Simulation summary

With HSE06 hybrid DFT, we obtain for MgCoZn11 (P-1) a density of states within about 0.4 eV of the Fermi level of 0.265 states/eV per atom.
With GGA-PBEsol, we obtain for triclinic Zr₁₀Ta₂AsN₁₁ (P1, #1) a density of states within about 0.4 eV of the Fermi level of 0.331 states/eV per atom.
With optB88-vdW, we obtain for neutral carbon in an interstitial position (Cᵢ) in tetragonal intermetallic Ca₂PtPd₃Al₄ (P-4m2, #115) (supercell size: 30 atoms) a density of states within about 0.4 eV of the Fermi level of 0.445 states/eV per atom.
Calculations on Nb substituting for Sn in CoSn2 (I4/mcm) (25% Nb) with HSEsol yield a density of states within about 0.4 eV of the Fermi level of 0.417 states/eV per atom.
With GGA-PBEsol, we obtain for a neutral S-on-Se antisite in Y4Se3S (Pm-3m) (32-atom cell) a density of states within about 0.4 eV of the Fermi level of 0.484 states/eV per atom.
Calculations on a neutral Ga vacancy (5-fold site) in BaGa3Al4 (P4/mmm) (32-atom cell) with GGA-PBEsol yield a density of states within about 0.4 eV of the Fermi level of 0.282 states/eV per atom.
Calculations on monoclinic BaNbP₂O₈ (C2/m, #12) with HSE06 hybrid DFT (remark: doubtful: the average over energy may be far from the value at the Fermi level itself, and can even change the other way) yield a density of states within about 0.4 eV of the Fermi level of 0.172 states/eV per atom.
With DFT-LDA, we obtain for orthorhombic intermetallic BaIrIn₄ (Pmma, #51) a density of states within about 0.4 eV of the Fermi level of 0.383 states/eV per atom.
Calculations on a neutral tantalum-on-hafnium antisite defect (TaHf) in rhombohedral intermetallic HfTa₂Nb₂ (R-3m, #166) (supercell size: 35 atoms) with r2SCAN+SOC yield a density of states within about 0.4 eV of the Fermi level of 1.297 states/eV per atom.
With HSE06 hybrid DFT, we obtain for zinc at the indium position (ZnIn) in tetragonal intermetallic Rh₂PtIn (P4/mmm, #123) (substituted fraction x = 1/8) a density of states within about 0.4 eV of the Fermi level of 0.534 states/eV per atom.
Calculations on a neutral Co vacancy (site 4 of 4) in Mn4Co8GaSi3 (R-3m) (48-atom cell) with r2SCAN meta-GGA yield a density of states within about 0.4 eV of the Fermi level of 0.460 states/eV per atom, a spin polarisation near the Fermi level of 46.93 %, a net spin moment of the cell of 54.41 μB and a largest spin moment on one atom of 3.237 μB.
Calculations on a neutral niobium monovacancy (VNb) in tetragonal intermetallic Zr₃NbCu₂ (P4/mmm, #123) (supercell size: 24 atoms) with r2SCAN+SOC yield a density of states within about 0.4 eV of the Fermi level of 1.116 states/eV per atom.